DFT-r2SCAN run on GaMgY [P-62m, No. 189] finished: quasi-static Q_LSPR (−ε1/ε2) at 300 nm = 0.42, reflectivity R(λ = 300 nm) = 48 %, T_vis (daylight, 10 nm thick film) = 18 %
DFT-r2SCAN run on SnSbTe [P-3m1, No. 164] finished: quasi-static Q_LSPR (−ε1/ε2) at 300 nm = 0.42, reflectivity R(λ = 300 nm) = 50 %, T_vis (daylight, 10 nm thick film) = 18 %, reflectance difference between polarizations at 300 nm = 5 points